triclinic CsLi2O4RbSn in P-1 by DFT-r2SCAN => theoretical energy gap 3.44 eV
tetragonal HfMn4Ti6Zr in I4/mmm, under 10 GPa by DFT-PBEsol => theoretical energy gap 0.00 eV